Simulation summary

galena (PbS), Pd on the Pb site, 1 out of 16
functional: PBEsol+DMFT
largest lasting moment of a d shell in the paramagnet: 0.507 μB
largest instantaneous moment of a d shell: 0.933 μB

PbZnTe2 (space group P3m1), sheet, 2 layers
functional: r2SCAN+D3(BJ)
remark: doubtful
electron affinity: 4.13 eV

Sc5Si3 (space group P63/mcm), Ti substituting for Sc (8-fold site), 1 in 30
functional: DFT (r2SCAN)
density of states within about 0.4 eV of the Fermi level: 0.630 states/eV per atom

BiCoLa2Ca (space group P2/m)
functional: DFT (r2SCAN)
lattice constant a: 5.103 Å
lattice constant b: 5.100 Å
lattice constant c: 5.603 Å

PtZr2Si2Ge, (100) slab, film thickness ~8 Å, plane indexed on the ordered lattice, Ti replacing the outermost Ge atoms
functional: HSE12
net magnetic moment: 0.23 μB per atom

PbCl2, (001) film, about 9 Å thick
functional: DFT (PBEsol)
electron affinity: 3.43 eV

Zr2Ta2MoC5 (space group Imm2), (010) surface, 9.0 Å film
functional: DFT (PBEsol)
surface energy: 1.63 J/m²

YLaP2(10-10) (space group R-3m), 10.6 Å slab
functional: MACE-MPA-0 (machine-learned potential)
surface energy: 1.63 J/m²

HgZn2SSe2 (space group Cm)
functional: Stillinger-Weber (force field)
bulk modulus: 69 GPa

Sn2Hf2S5Se3 (space group Pm), neutral antisite Sn on the S sublattice (site 2 of 5), 24 atoms per supercell, pure elements as reference
functional: DFT (PBEsol)
remark: doubtful: it includes the strain energy of another functional's geometry
formation energy: 3.18 eV

TiAl2PbO6(001) (space group C2/c), 5.5 Å slab
functional: hybrid DFT (HSE06)
surface energy: 0.74 J/m²

RuTi3(010) (space group Immm), 8.9 Å slab
functional: hybrid DFT (HSE06)
remark: doubtful: it includes the strain energy of another functional's geometry
surface energy: 2.27 J/m²

Cu2InGaS4 (space group I-42m), Pb substituting for Cu, 1 in 8
functional: DFT (r2SCAN)
substitution energy: 2.24 eV

PdFeSb4(001) (space group P21/c), 9.6 Å slab
functional: optB88-vdW
remark: doubtful: it includes the strain energy of another functional's geometry
surface energy: 0.74 J/m²

CrNb4N5 (space group I4/m)
functional: OFR2
net magnetic moment: 0.27 μB per atom

InTi2N (space group R3m), neutral In vacancy, 28 atoms per supercell, pure elements as reference
functional: SevenNet-l3i5 (machine-learned potential)
formation energy: 1.37 eV

Mg5Sr (space group P6/mmm), Pb on the Mg site (6-fold site), 1.67% Pb doping
functional: DFT (r2SCAN)
change in volume per atom: 0.135 %

MoWSe3Te (space group P-6m2), neutral Se vacancy (site 1 of 3), calculated in a cell of 48 atoms
functional: r2SCAN+rVV10
mean outward shift of the defect site's first shell of neighbours: -0.038 Å
largest shift of a host atom: 0.044 Å

Y2OS2 (space group P21/c), I substituting for S (5-fold site), 1 in 16
functional: DD-r2SCANH
calculated widest gap near the Fermi level: 3.207 eV
net spin moment of the cell: 1 μB
largest spin moment on one atom: 0.092 μB

NiSiO3(001) (space group C2/c), 9.7 Å slab
functional: optB88-vdW
remark: doubtful: it includes the strain energy of another functional's geometry
surface energy: 1.38 J/m²

TaOCl2Br (space group C2/m), Se on the Cl site (2-fold site), 1 out of 12
functional: rVV10
substitution energy: 2.54 eV

Ga2Ni4Y2Sr(001) (space group C2/m), 7.8 Å slab
functional: vdW-DF2
remark: doubtful
density of states within about 0.2 eV of the Fermi level: 0.651 states/eV per atom

AlGa3Pt2Sc2(010) (space group Cm), 8.4 Å slab
functional: DFT (r2SCAN)
mean distance to the nearest neighbour: 2.586 Å
distance between the film's outermost nuclei: 6.611 Å
shortest distance between two atoms: 2.497 Å

InZnNO (space group Pmc21)
functional: HISS+SOC
calculated smallest direct gap: 1.875 eV